First-principles data

Mn2NiRh9 (space group P4/mmm) / DFT-r2SCAN / closest Ni–Rh contact distance 2.64 Å / smallest rhodium–rhodium separation d_min 2.64 Å / closest Mn–Rh contact distance 2.67 Å
Fr2CuVS4 (space group Fddd) / r2SCAN+rVV10 / closest V–S contact distance 2.17 Å / closest Cu–S contact distance 2.28 Å / closest Fr–S contact distance 3.53 Å
La2Pt3Ge (space group Pmm2) / DFT-r2SCAN / closest Pt–Ge contact distance 2.45 Å / smallest platinum–platinum separation d_min 2.69 Å / closest La–Pt contact distance 3.11 Å
KPuSnCl6 (space group P42nm) / r2SCAN+U / closest Pu–Cl contact distance 2.73 Å / closest Sn–Cl contact distance 2.83 Å / closest K–Cl contact distance 3.03 Å
RhPtIn2 (space group P4/mmm) / DFT-r2SCAN / closest Rh–In contact distance 2.80 Å / closest Pt–In contact distance 2.83 Å
Y5CuS4 (space group C2/m) / DFT-r2SCAN / closest Y–Cu contact distance 2.74 Å / closest Y–S contact distance 2.76 Å
Cu2ZnAl2 (space group Pmmn) / DFT-r2SCAN / closest Cu–Al contact distance 2.46 Å / closest Cu–Zn contact distance 2.46 Å
SrAcNiO4 (space group I4mm) / r2SCAN+U / closest Ni–O contact distance 1.94 Å / closest Ac–O contact distance 2.47 Å / closest Sr–O contact distance 2.54 Å
CuAuF6 (space group P21/c) / DFT-r2SCAN / closest Cu–F contact distance 1.91 Å / closest Au–F contact distance 2.05 Å
Tl2PbTe2 (space group R-3m) / r2SCAN+rVV10 / closest Tl–Te contact distance 3.20 Å / closest Pb–Te contact distance 3.25 Å
Sc4ZnC2Sb (space group P-6m2) / DFT-r2SCAN / closest Sc–C contact distance 2.28 Å / closest Sc–Zn contact distance 2.99 Å / closest Sc–Sb contact distance 3.08 Å
Ce3PuO8 (space group Cmmm) / DFT-r2SCAN / closest Pu–O contact distance 2.33 Å / closest Ce–O contact distance 2.35 Å
Sr2La3CuFe4O15 (space group R-3m) / r2SCAN+U / closest Fe–O contact distance 1.92 Å / closest Cu–O contact distance 1.95 Å / closest La–O contact distance 2.66 Å / closest Sr–O contact distance 2.74 Å
TlMgTeI (space group P3m1) / r2SCAN+rVV10 / closest Mg–I contact distance 2.75 Å / closest Mg–Te contact distance 2.81 Å / closest Tl–I contact distance 3.40 Å
ScZr2Te4 (space group C2/m) / r2SCAN+rVV10 / closest Sc–Te contact distance 2.87 Å / closest Zr–Te contact distance 2.87 Å
Hf2ZrIr2In3 (space group Amm2) / DFT-r2SCAN / closest Hf–Ir contact distance 2.76 Å / closest Zr–Ir contact distance 2.79 Å / closest Ir–In contact distance 2.94 Å
Ta2Ru (space group P-3m1) / DFT-r2SCAN / closest Ta–Ru contact distance 2.72 Å / smallest tantalum–tantalum separation d_min 2.76 Å
InGa2Sn (space group Pmmn) / DFT-r2SCAN / smallest gallium–gallium separation d_min 2.67 Å / closest Ga–Sn contact distance 2.85 Å / closest In–Ga contact distance 2.91 Å
KNp2Cl8 (space group P-1) / r2SCAN+U / closest Np–Cl contact distance 2.74 Å / closest K–Cl contact distance 3.24 Å
C5H6N2OS (space group P21/c) / r2SCAN+rVV10 / closest H–N contact distance 1.03 Å / closest C–H contact distance 1.08 Å / closest C–O contact distance 1.24 Å / closest C–N contact distance 1.35 Å / smallest carbon–carbon separation d_min 1.36 Å / closest C–S contact distance 1.67 Å
Ba5Sn2 (space group Ibam) / DFT-r2SCAN / closest Ba–Sn contact distance 3.58 Å / smallest barium–barium separation d_min 3.86 Å
V4MoSn (space group P4/mmm) / DFT-r2SCAN / smallest vanadium–vanadium separation d_min 2.61 Å / closest V–Mo contact distance 2.69 Å / closest V–Sn contact distance 2.83 Å
AgCd2AlSe4 (space group I-42m) / r2SCAN+rVV10 / closest Al–Se contact distance 2.39 Å / closest Cd–Se contact distance 2.64 Å / closest Ag–Se contact distance 2.66 Å
NiSbF (space group Pmmn) / DFT-r2SCAN / closest Ni–F contact distance 1.94 Å / closest Sb–F contact distance 2.12 Å